Simulation summary

An O–Zr defect pair (O_i–Zr_Si) in quartz (SiO2) in P3_221 (q = +2, S = 1, approximate C1 symmetry) was studied in PBEsol on HSE06 geometries, where its integrated spin density summed over all O sites equals 1.97 electrons, its integrated spin density summed over all Si sites equals 0.03 electrons and its integrated spin density summed over all Zr sites equals 0.00 electrons.